InGaZnO4 (amorphous, low density, 5.24 g/cm³), O atom (bonded to 1 In, 1 Ga and 1 Zn; to 2 In, 1 Ga and 1 Zn without the defect; 2.82 Å from the defect) at an O vacancy holding two H (charge 0; as two H on metals; the missing O was bonded to 2 In and 1 Ga; nearest metals Ga at 1.8 Å, In at 2.3 Å, In at 2.4 Å, Ga at 3.2 Å and Ga at 3.4 Å) by HSE06 on r²SCAN geometries (remark: such values missed their lab check; a learned potential made the glass) → ¹⁷O quadrupole coupling constant (C_Q) -3.27 MHz